First-principles data

(110)-oriented silicon in which every top surface atom carries one H atom, etch step (*Si)SiF3 + HF(g) → *SiH + SiF4(g) (HF breaking the last Si-Si back bond; once the site has reacted with 2 HF), cell area 1.25 nm² by transition-state theory on HSE06-D3(BJ)//r2SCAN+rVV10 with a CCSD(T) cluster correction (remark: r2SCAN+rVV10 missed its lab check on barriers) -> log10 of the rate of crossing the barrier in s⁻¹ (from the gas at 1 Torr, per free site, 25 °C) -25.7, log10 of the rate of crossing the barrier in s⁻¹ (from the gas at 1 Torr, per free site, 250 °C) -13.6, log10 of the rate of crossing the barrier in s⁻¹ (from the gas at 1 Torr, per free site, 600 °C) -7.1, log10 of the rate constant of crossing the barrier in s⁻¹ (from the adsorbed state, 25 °C) -19.1